{"compound": "Sr2ScIr4Ge3", "space_group": "P-4m2", "method": "DFT-r2SCAN", "C11 [GPa]": 193, "C12 [GPa]": 96.1, "C13 [GPa]": 95.2, "C33 [GPa]": 187, "C44 [GPa]": 52.4, "C66 [GPa]": 76.7}
{"compound": "monoclinic KCuMnBr5", "space_group": "C2/c, no. 15", "method": "r2SCAN+U+rVV10", "closest Cu–Br contact distance [Å]": 2.39, "closest Mn–Br contact distance [Å]": 2.58, "closest K–Br contact distance [Å]": 3.23}
{"compound": "orthorhombic Hf3Zr3Sn2", "space_group": "Pmmm, no. 47", "method": "DFT-r2SCAN", "wavelength of the dip in reflectivity [nm]": 580, "dip reflectance [%]": 45}
{"compound": "Ce2Ir2Pb", "space_group": "P4/mbm", "method": "DFT-r2SCAN", "Pb-site Vzz [×10²¹ V/m²]": 13.3, "Pb quadrupolar asymmetry parameter ηQ": 0.00}